Within DFT-HSE06, HgMg2SeTe2 [Cm, No. 8] (cell parameters taken from Cd2HgSeTe2) is found to have a calculated energy band gap of 1.7 eV.

ordered HgSe0.5S0.5 [P1, No. 1] was studied in GW (G0W0@r²SCAN), where its calculated energy band gap equals 2.1 eV.

delafossite copper indium oxide (-1.5% uniaxial strain parallel to [11-20]) was studied in AM05, where its calculated energy band gap equals 0.4 eV.

Within DFT-PBEsol, MgLiRbS2 [I-4m2, No. 119] (cell parameters taken from CsLiMgS2) is found to have a calculated energy band gap of 3.0 eV.

CaIrAl4Si2 [P4/mmm] was studied in r²SCAN+SOC, where its calculated energy band gap equals 0.0 eV.

LaTeBr [P4/nmm] (on the lattice of LaTeCl) was studied in DFT-HSE06, where its calculated energy band gap equals 0.9 eV.

Within optB88-vdW, Sn3PbTe4 [Cmmm, No. 65] is found to have a calculated energy band gap of 0.2 eV.

Within DFT-HSE06, AlAg2La [Fm-3m, No. 225] is found to have a calculated energy band gap of 0.0 eV.

Sn2Pb3Se5 [R-3m, No. 166] was studied in DFT-HSE06, where its calculated energy band gap equals 0.3 eV.

Within DFT (LDA), CaSr2BaS4 [P2/m, No. 10] is found to have a calculated energy band gap of 2.1 eV.

Within PBEsol+SOC, Mn2Fe2N [P4/mmm] is found to have a calculated energy band gap of 0.0 eV.

MgCd2HgTe4 [Amm2] was studied in DFT-HSE06, where its calculated energy band gap equals 1.2 eV.

Within N12, ordered CdS0.75Te0.25 [Cm, No. 8] is found to have a calculated energy band gap of 0.6 eV.

Within DFT-r2SCAN, Pb2AuNi [P-3m1, No. 164] ((10-10) plane strained biaxially by -3.6%, remaining dimensions unchanged) is found to have a calculated energy band gap of 0.0 eV.

Within r²SCAN-L, Al2Pd [Fm-3m, No. 225] is found to have a calculated energy band gap of 0.0 eV.

Sn4Mg2Se5Te [P3m1, No. 156] was studied in DFT-HSE06 (remark: doubtful), where its calculated energy band gap equals 0.3 eV.

Within DFT-PBEsol, akimotoite (magnesium metasilicate) [R-3, No. 148] (+1.5% axial strain along [1-100] at fixed cross-section) is found to have a calculated energy band gap of 5.8 eV. Experiment gives unstrained MgSiO3 (enstatite, Pbca) a band gap of 8.8 eV (300 K, normal-incidence specular reflectance).

Ti2ZrCaO7 [C2, No. 5] was studied in DSH, where its calculated energy band gap equals 7.1 eV.

Within GW (G0W0@PBE), aluminium vanadate [F-43m, No. 216] (external pressure of 1.5 GPa) is found to have a calculated energy band gap of 6.5 eV.

Sn2ZnZr [P4/mmm, No. 123] (cell parameters taken from ZrZnAl2) was studied in DFT (LDA), where its calculated energy band gap equals 0.0 eV.

Within TASK, Ga2In2Se3Te [Cm, No. 8] (under biaxial strain of +1% in the (100) plane) is found to have a calculated energy band gap of 1.3 eV.

InCdPS [R3m, No. 160] was studied in DFT-HSE06, where its calculated energy band gap equals 1.5 eV.

CaSn2N2 [R-3m] was studied in r²SCANh, where its calculated energy band gap equals 1.9 eV.

ScLuRb2S4 [P-3m1, No. 164] was studied in DFT-PBEsol, where its calculated energy band gap equals 1.8 eV.